Calculated properties

Compound	Symmetry	Theory	Remark	Bulk modulus [GPa]
rhombohedral ordered AlIn0.5Ga0.5O3	No. 146	MACE-MPA-0+D3(BJ) (machine-learned potential)	-	201
InAlS3	R-3	SevenNet-0 (machine-learned potential)	-	72
hexagonal Al4P2S3	No. 187	PET-OMAD-S (machine-learned potential)	-	85
Ti4MoN5	C2/m	GGA-PBEsol	-	310
orthorhombic ordered Ta0.5Nb0.5WO4	No. 35	SevenNet-l3i5 (machine-learned potential)	doubtful: it relaxed to a cell whose proportions differ from the given one's by over 8%	199
hexagonal YMn6Sn3SiGe2	No. 187	MACE-MPA-0 (machine-learned potential)	-	97
rhombohedral ordered CdHf0.5Zr0.5O3	No. 146	MACE-MPA-0 (machine-learned potential)	-	129
cubic cesium potassium scandium hydride (Cs2KScH6)	No. 225	GGA-PBE	-	17
monoclinic Pb6Te2SeS3	No. 12	PET-OMAD-S (machine-learned potential)	-	47
SrCa3O4	R-3m	GGA-PBEsol	-	109
monoclinic FeCu4Al5 intermetallic	No. 12	EAM (force field)	doubtful: it relaxed to a cell whose proportions differ from the given one's by over 8%	68
monoclinic yttrium aluminum scandium nitride (Y2AlSc4N7)	No. 12	PET-OMAD-S (machine-learned potential)	-	190
hexagonal CuAl2SiN4	No. 187	PET-MAD-S 1.6 (machine-learned potential)	-	206
orthorhombic ordered In0.75Al0.25Sb0.75P0.25	No. 25	MACE-MPA-0 (machine-learned potential)	-	47
MgGeSn2O6	R3	MACE-MPA-0 (machine-learned potential)	-	126
trigonal aluminum gallium arsenide (AlGa5As6)	No. 157	GFN1-xTB (tight binding)	-	51